First-principles data

## monoclinic hafnium dioxide, Ba_Hf–Nb_Hf complex, charge -2, spin 1/2, about C1 symmetry, nucleus: Ba with 7 O at 2.37 to 2.59 Å, part of the defect, 3.34 Å from the atom with the most spin
PBEsol on HSE06 geometries results
remark: the sign means little, as η is near 1
quadrupole coupling eQVzz/h of ¹³⁷Ba: -81.8 MHz